Simulation summary

At the LDA level, wurtzite AlN with Ca on 8.33% of the cation sites and Zr on 8.33% of the cation sites ((0001) film at -2% biaxial strain, one quasi-random Al40Ca4Zr4N48 cell) (remark: not checked against measurements) shows a static dielectric constant in the c-plane, strain-clamped of 9.22 and a static relative permittivity εr along c at constant strain of 11.25.
At the PBEsol level, wurtzite GaN with substitutional Be on 12.5% of cations, charge-compensated by N vacancies on 4.17% of the N sublattice (fully relaxed, single Ga₄₂Be₆N₄₆ SQS) (remark: not checked against measurements) shows a static dielectric constant in the c-plane, strain-clamped of 9.85 and a static relative permittivity εr along c at constant strain of 10.82.
According to r²SCAN+rVV10, (Mg, Si)-codoped w-AlN with Mg on 8.33% and Si on 8.33% of cation sites (fully relaxed, single Al₄₀Mg₄Si₄N₄₈ SQS) has a static dielectric constant in the c-plane, strain-clamped of 7.94 and a static relative permittivity εr along c at constant strain of 9.31.
At the PBEsol level, Mg-substituted wurtzite ZnO (66.7% cation-site substitution) ((0001) film, +1% biaxial strain, one Mg₃₂Zn₁₆O₄₈ SQS) (remark: not checked against measurements) shows a static dielectric constant in the c-plane, strain-clamped of 6.77 and a static relative permittivity εr along c at constant strain of 8.37.
At the HSE06 level, Cr-substituted wurtzite AlN (25% cation-site substitution) (fully relaxed, single Al₃₆Cr₁₂N₄₈ SQS) shows a static dielectric constant in the c-plane, strain-clamped of 11.22 and a static relative permittivity εr along c at constant strain of 12.66.
At the r²SCAN+rVV10 level, (Zn, Zr)-codoped w-AlN with Zn on 16.7% and Zr on 16.7% of cation sites ((0001) film, 0% biaxial strain, one Al₃₂Zn₈Zr₈N₄₈ SQS) (remark: not checked against measurements) shows a static dielectric constant in the c-plane, strain-clamped of 10.07 and a static relative permittivity εr along c at constant strain of 13.80.
At the LDA level, w-Al₀.₇₅Sc₀.₂₅N:(Si,C) with Si substituting 8.33% of cations and C substituting 8.33% of anions (fully relaxed, single Al₃₂Sc₁₂Si₄C₄N₄₄ SQS) shows a static dielectric constant in the c-plane, strain-clamped of 9.86 and a static relative permittivity εr along c at constant strain of 13.63.
At the HSE06 level, (Zn, V)-codoped w-AlN with Zn on 16.7% and V on 8.33% of cation sites (fully relaxed, single Al₃₆Zn₈V₄N₄₈ SQS) shows a static dielectric constant in the c-plane, strain-clamped of 9.50 and a static relative permittivity εr along c at constant strain of 11.35.
According to HSE06, In-substituted wurtzite GaN (8.33% cation-site substitution) (fully relaxed, single Ga₄₄In₄N₄₈ SQS) (remark: not checked against measurements) has a static dielectric constant in the c-plane, strain-clamped of 9.49 and a static relative permittivity εr along c at constant strain of 10.55.
At the r²SCAN+rVV10 level, Y-substituted wurtzite AlN (33.3% cation-site substitution) (fully relaxed, single Al₃₂Y₁₆N₄₈ SQS) shows a static dielectric constant in the c-plane, strain-clamped of 10.38 and a static relative permittivity εr along c at constant strain of 13.79.
At the PBEsol level, (Mg, V)-codoped w-AlN with Mg on 8.33% and V on 4.17% of cation sites (fully relaxed, single Al₄₂Mg₄V₂N₄₈ SQS) shows a static dielectric constant in the c-plane, strain-clamped of 9.04 and a static relative permittivity εr along c at constant strain of 10.89.
At the r²SCAN level, (Zn, Zr)-codoped w-AlN with Zn on 8.33% and Zr on 8.33% of cation sites (fully relaxed, single Al₄₀Zn₄Zr₄N₄₈ SQS) shows a static dielectric constant in the c-plane, strain-clamped of 8.87 and a static relative permittivity εr along c at constant strain of 11.76.